[DFT-HSE06] wurtzite GaN (P63mc), B on Ga's site next to interstitial Be, charge +1, spin 1/2, about Cs symmetry, nucleus: Ga with 4 N at 1.93 to 2.08 Å, 2.5 Å from the atom with the most spin, mean of 2 alike (remark: this charge is never the stable one): ⁶⁹Ga nuclear quadrupole coupling eQV_zz/h = 30.4 MHz, electric field gradient asymmetry parameter = 0.21, spin-up minus spin-down electron count in the atom's Voronoi cell = 0.037 electrons, net s-electron spin within the atom's projector augmented-wave sphere = -0.003 electrons, p-orbital spin population in the atom's PAW sphere = 0.004 electrons, d-orbital spin population in the atom's PAW sphere = 0.016 electrons